## Cr2Ba3S7 (space group P21/m)
r2SCAN results
density ρ: 3.76 g/cm^3
energy relative to competing phases: 163 meV atom⁻¹
energy of cohesion: 4.32 eV per atom

## NiAlGe2 (space group Cmce)
r2SCAN results
cell volume per atom: 15.2 Å^3/atom

## Ir3Ru (space group P63/mmc)
r2SCAN results
magnetic moment per atom: 0.00 μ_B/atom

## YLaB8 (space group P42/mnm)
r2SCAN results
heat of formation: -0.63 eV per atom

## Bi2FeO5 (space group P1)
r²SCAN+U+rVV10 results
remark: the magnetic order is undecided
maximum magnetic moment on an individual atom: 3.78 Bohr magnetons
magnetic polarization J: 0.04 T
energy gain of the FM state over the most stable alternative spin configuration: -46 meV per magnetic atom

## Cd2CuO3 (space group C2/c)
r²SCAN+U results
shear modulus: 48 GPa
Young modulus: 129 GPa

## Mn3Ga (space group Pm-3m)
r2SCAN results
bulk modulus: 73 GPa

## Mn3Li8Si4O15 (space group Cm)
HSE06 results
calculated lowest direct bandgap: 2.72 eV
density ρ: 2.98 g/cm^3
energy relative to competing phases: 47 meV atom⁻¹